Q: What does r²SCAN give for Mn3Pd4Ga (I4/mmm)?
A: The n(Mn 3d) per atom summed over filled states is 5.4, the manganese 3d band centre (filled states only, Fermi level at zero) is -3.44 eV, the n(Pd 4d) per atom summed over filled states is 9.4, the palladium 4d band centre (filled states only, Fermi level at zero) is -3.52 eV, the n(Ga 4s) per atom summed over filled states is 1.3 and the gallium 4s band centre (filled states only, Fermi level at zero) is -6.95 eV.

Q: What does r²SCAN give for V6Mo3Cr (P21/m)?
A: The n(V 3d) per atom summed over filled states is 3.9, the vanadium 3d band centre (filled states only, Fermi level at zero) is -1.58 eV, the n(Mo 4d) per atom summed over filled states is 5.4, the molybdenum 4d band centre (filled states only, Fermi level at zero) is -2.22 eV, the n(Cr 3d) per atom summed over filled states is 5.1 and the chromium 3d band centre (filled states only, Fermi level at zero) is -1.72 eV.

Q: What does r2SCAN+U give for Li2CoP2O7 (C2/c)?
A: The n(Co 3d) per atom summed over filled states is 7.1, the normalized first moment of the occupied Co 3d projected density of states about the VBM is -2.65 eV, the n(P 3p) per atom summed over filled states is 1.1, the normalized first moment of the occupied P 3p projected density of states about the VBM is -5.64 eV, the n(O 2p) per atom summed over filled states is 5.1 and the normalized first moment of the occupied O 2p projected density of states about the VBM is -3.35 eV.

Task: estimate the r²SCAN result for GdRuSi (P4/nmm).
Answer: n(Si 3p) per atom summed over filled states 2.8 and silicon 3p band centre (filled states only, Fermi level at zero) -3.28 eV

Q: What does r²SCAN give for CaIr2Zn2B (P4/mmm)?
A: The n(Ir 5d) per atom summed over filled states is 8.2, the iridium 5d band centre (filled states only, Fermi level at zero) is -3.36 eV, the n(Zn 3d) per atom summed over filled states is 10, the zinc 3d band centre (filled states only, Fermi level at zero) is -7.33 eV, the n(B 2p) per atom summed over filled states is 2.7 and the boron 2p band centre (filled states only, Fermi level at zero) is -4.60 eV.

Task: estimate the r²SCAN result for Li4Ti3S8 (R-3m).
Answer: n(Ti 3d) per atom summed over filled states 2.5, n(S 3p) per atom summed over filled states 4.8 and normalized first moment of the occupied S 3p projected density of states about the VBM -2.62 eV

Q: What does r²SCAN give for Mo2OsB2 (Pnnm)?
A: The n(Mo 4d) per atom summed over filled states is 5.1, the molybdenum 4d band centre (filled states only, Fermi level at zero) is -3.76 eV, the n(Os 5d) per atom summed over filled states is 6.8, the osmium 5d band centre (filled states only, Fermi level at zero) is -3.92 eV, the n(B 2p) per atom summed over filled states is 2.5 and the boron 2p band centre (filled states only, Fermi level at zero) is -5.47 eV.

Q: What does r²SCAN give for AuGaAl (P42/mmc)?
A: The n(Au 5d) per atom summed over filled states is 9.5, the gold 5d band centre (filled states only, Fermi level at zero) is -6.14 eV, the n(Ga 4s) per atom summed over filled states is 1.2, the gallium 4s band centre (filled states only, Fermi level at zero) is -6.82 eV, the n(Ga 4p) per atom summed over filled states is 2.2 and the gallium 4p band centre (filled states only, Fermi level at zero) is -3.90 eV.

Task: estimate the r²SCAN result for Ho3PON4 (I4/mcm).
Answer: n(Ho 5d) per atom summed over filled states 1.4, normalized first moment of the occupied Ho 5d projected density of states about the VBM -3.80 eV, n(P 3p) per atom summed over filled states 1.1, normalized first moment of the occupied P 3p projected density of states about the VBM -5.76 eV, n(O 2p) per atom summed over filled states 4.9 and normalized first moment of the occupied O 2p projected density of states about the VBM -3.74 eV

Q: What does r²SCAN give for YRhTeO6 (P-31c)?
A: The n(Y 4d) per atom summed over filled states is 1.0, the normalized first moment of the occupied Y 4d projected density of states about the VBM is -4.36 eV, the n(Rh 4d) per atom summed over filled states is 7.3, the normalized first moment of the occupied Rh 4d projected density of states about the VBM is -2.05 eV, the n(Te 5s) per atom summed over filled states is 0.8 and the normalized first moment of the occupied Te 5s projected density of states about the VBM is -10.43 eV.

Q: What does r2SCAN+rVV10 give for Rb2PtI2Cl4 (I4/mmm)?
A: The n(Cl 3p) per atom summed over filled states is 5.5 and the normalized first moment of the occupied Cl 3p projected density of states about the VBM is -2.53 eV.

Task: estimate the r2SCAN+rVV10 result for Ca3Se2S (P-3m1).
Answer: n(Se 4p) per atom summed over filled states 5.4, normalized first moment of the occupied Se 4p projected density of states about the VBM -1.48 eV, n(S 3p) per atom summed over filled states 5.4 and normalized first moment of the occupied S 3p projected density of states about the VBM -1.85 eV